DFT results

## (010) Cu2HgSiS3Se surface [Cm], film 15.5 angstroms in thickness
r2SCAN+D3(BJ) results
VBM depth below vacuum: 5.6 eV

## V2Mn3CoSi2 [R3m], Ga incorporated on the Co sublattice, on 1 of 4 sublattice sites
r2SCAN+rVV10 results
DOS within ~0.4 eV of E_F: 0.383 states/eV per atom

## stannite Cu2CdSnSe4
r2SCAN+D3(BJ)-ATM results
calculated energy gap between occupied and unoccupied states: 0.000 eV

## (110) Ir2Rh surface [P4/mmm], film 7.6 angstroms in thickness
SG4 results
vacuum work function: 5.3 eV

## Y2Co4GaGe3 [P-4m2], Si incorporated on the Ga sublattice, on 1 of 4 sublattice sites
PET-OMAD-S (machine-learned potential) results
ΔE_sub: -0.8 eV

## TaMo2B2 [P4/mbm]
PBEsol results
DOS within ~0.4 eV of E_F: 0.469 states/eV per atom

## (311) RhIn2 surface [Fm-3m], film 11.4 angstroms in thickness
PBEsol results
surface energy per unit area: 1.3 J/m²

## V4AlC2P [P-6m2], (11-20) surface, 4.4 Å film
PBEsol+DMFT results
calculated band-gap energy: 0.0 eV

## (110) TaN surface [I4_1md], film 13.3 angstroms in thickness
HISS+SOC results
calculated direct gap E_g,dir: 0.947 eV

## (010) Fe4Pd3Ni surface [C2/m], film 5.4 angstroms in thickness
r2SCAN results
vacuum work function: 4.2 eV

## TaTiNb2Zn12 [I4/mmm]
PBEsol results
ΔH_f: -0.2 eV per atom

## (010) Pd4BiAs3 surface [Imm2], film 18.0 angstroms in thickness
r2SCAN results
avg. NN distance r_NN: 2.545 Å
slab thickness d between the centres of the outermost atoms: 17.02 Å
shortest interatomic distance: 2.448 Å